Simulation summary

According to DFT (r2SCAN), orthorhombic Au1 Zn2 (space group Cmcm) has a ρλ along the worst axis of 11.0 ×10⁻¹⁶ Ω m². According to r2SCAN+rVV10, orthorhombic La2 Ni1 Se1 (space group Cmcm) has a ρλ along the worst axis of 78.2 ×10⁻¹⁶ Ω m². According to DFT (r2SCAN), monoclinic Al1 Sn1 Sr2 (space group P2$_1$/m) has a ρλ along the worst axis of 90.2 ×10⁻¹⁶ Ω m². At the DFT (r2SCAN) level, monoclinic Mg1 Ni4 Sn5 (space group C2/m) shows a ρλ along the worst axis of 20.6 ×10⁻¹⁶ Ω m². At the DFT (r2SCAN) level, tetragonal Ca1 Mg8 (space group I4/mmm) shows a ρλ along the worst axis of 14.2 ×10⁻¹⁶ Ω m². According to DFT (r2SCAN), orthorhombic Ge1 Mg1 Sc1 (space group Pnma) has a ρλ along the worst axis of 26.5 ×10⁻¹⁶ Ω m² and a degree of transport spin polarisation of 9 %. According to DFT (r2SCAN), hexagonal Ga1 Rh1 Ta1 (space group P$\bar{6}$m2) has a ρλ along the worst axis of 15.6 ×10⁻¹⁶ Ω m². According to DFT (r2SCAN), tetragonal Cu1 Pt2 Sn1 (space group I4/mmm) has a ρλ along the worst axis of 15.6 ×10⁻¹⁶ Ω m². According to DFT (r2SCAN), Zr3PdAl3Ge2 (space group P-62m) has a ρλ along the worst axis of 29.6 ×10⁻¹⁶ Ω m² and a degree of transport spin polarisation of 3 %. According to DFT (r2SCAN), tetragonal ordered Hf$_{0.5}$Ti$_{1.5}$Cu (space group P4mm) has a ρλ along the worst axis of 34.8 ×10⁻¹⁶ Ω m². According to DFT (r2SCAN), tetragonal Ag1 Ba1 Ga1 Sn2 (space group I$\bar{4}$m2) has a ρλ along the worst axis of 43.0 ×10⁻¹⁶ Ω m². At the DFT (r2SCAN) level, tetragonal Ba1 N1 Rh1 (space group P4$_2$/mmc) shows a ρλ along the worst axis of 402 ×10⁻¹⁶ Ω m². At the DFT (r2SCAN) level, PrRu3B2 (space group P6/mmm) shows a ρλ along the worst axis of 12.4 ×10⁻¹⁶ Ω m². At the DFT (r2SCAN) level, tetragonal O1 Sc1 Y2 Zn1 (space group P4/mmm) shows a ρλ along the worst axis of 21.9 ×10⁻¹⁶ Ω m². According to DFT (r2SCAN), La3Pt2Zn9 (space group Immm) has a ρλ along the worst axis of 32.9 ×10⁻¹⁶ Ω m². According to DFT (r2SCAN), tetragonal Hf1 In4 Mg3 (space group I4/mmm) has a ρλ along the worst axis of 17.9 ×10⁻¹⁶ Ω m². At the DFT (r2SCAN) level, monoclinic Co1 Ir2 Rh1 (space group Cm) shows a ρλ along the worst axis of 15.6 ×10⁻¹⁶ Ω m². At the DFT (r2SCAN) level, orthorhombic Ta1 W3 (space group Cmmm) shows a ρλ along the worst axis of 12.8 ×10⁻¹⁶ Ω m². At the DFT (r2SCAN) level, monoclinic Ga3 Ni2 Sr3 (space group C2/m) shows a ρλ along the worst axis of 31.1 ×10⁻¹⁶ Ω m². According to DFT (r2SCAN), tetragonal Fe2 Hf1 Sc1 (space group P4/mmm) has a ρλ along the worst axis of 16.7 ×10⁻¹⁶ Ω m². At the DFT (r2SCAN) level, orthorhombic Mo2 Ta1 Zr1 (space group Imm2) shows a ρλ along the worst axis of 13.9 ×10⁻¹⁶ Ω m². According to DFT (r2SCAN), monoclinic Fe4 Ga1 Y4 (space group C2/m) has a ρλ along the worst axis of 40.9 ×10⁻¹⁶ Ω m². At the DFT (r2SCAN) level, LaScPd2 (space group R-3m) shows a ρλ along the worst axis of 19.1 ×10⁻¹⁶ Ω m². According to DFT (r2SCAN), tetragonal Ni7 P2 Zn1 (space group I4/mmm) has a ρλ along the worst axis of 13.8 ×10⁻¹⁶ Ω m². At the DFT (r2SCAN) level, tetragonal In4 Pd3 Ru1 (space group P4/mmm) shows a ρλ along the worst axis of 23.8 ×10⁻¹⁶ Ω m². At the r2SCAN+rVV10 level, Ba2SrYSe4 (space group P2/m) shows a ρλ along the worst axis of 37.8 ×10⁻¹⁶ Ω m². According to DFT (r2SCAN), tetragonal Au1 Cu1 Hf4 (space group P4/mmm) has a ρλ along the worst axis of 39.4 ×10⁻¹⁶ Ω m². According to DFT (r2SCAN), tetragonal Ni1 Sr2 Zn7 (space group P$\bar{4}$m2) has a ρλ along the worst axis of 24.6 ×10⁻¹⁶ Ω m². According to DFT (r2SCAN), monoclinic Ge3 Rh4 Y4 (space group C2/c) has a ρλ along the worst axis of 49.8 ×10⁻¹⁶ Ω m². At the r2SCAN+rVV10 level, V3(P2S6)2 (space group C2) shows a ρλ along the worst axis of 415 ×10⁻¹⁶ Ω m² and a degree of transport spin polarisation of 56 %. According to DFT (r2SCAN), hexagonal Al1 Gd1 Ni1 (space group P$\bar{6}$2m) has a ρλ along the worst axis of 29.4 ×10⁻¹⁶ Ω m² and a degree of transport spin polarisation of 10 %. According to DFT (r2SCAN), tetragonal Fe5 Ta4 Ti1 (space group P4/mmm) has a ρλ along the worst axis of 12.0 ×10⁻¹⁶ Ω m² and a degree of transport spin polarisation of 56 %.